Calculated properties

formula, space group, system, functional, surface energy [J/m²]
ordered Cd₀.₂Hg₀.₈Se₀.₈Te₀.₂, #119, "(100) slab, 4.4 Å thick film", PET-OMat-S (machine-learned potential), 0.11
MoPt₃Pd₃, #176, "(0001) slab, 11.2 Å thick film", DFT (PBEsol), 1.98